Computed values

Crystal  Symmetry  Theory  Formation energy [eV/atom]
CaAl2C2 (calcium aluminum carbide)  P63/mmc  r2SCAN meta-GGA  -0.33
SrPtAl4Si2 (strontium platinum aluminum silicide)  P4/mmm  r2SCAN meta-GGA  -0.62
Ti5NbC6 (titanium niobium carbide)  C2/m  r2SCAN meta-GGA  -0.95
TlBi  R-3m  r2SCAN meta-GGA  0.08
Sc3Ti5N8 (scandium titanium nitride)  R-3m  r2SCAN meta-GGA  -2.03
LaBaTlSi3O9  P-1  r2SCAN meta-GGA  -3.04
Ru-Os-Ga-Al compound Ru3OsGa4Al4  P3212  r2SCAN meta-GGA  -0.56
InSnTe2 (indium tin telluride)  R-3m  r2SCAN+rVV10  -0.32
O3-NaCoO2  R-3m  r2SCAN+U  -1.53
NdScCr2B8 (neodymium scandium chromium boride)  Amm2  r2SCAN meta-GGA  -0.62
Tl8SeSBr4  I-4  r2SCAN meta-GGA  -0.71
NiGaAlO4 (nickel gallium aluminum oxide)  Imma  r2SCAN+U+rVV10  -2.37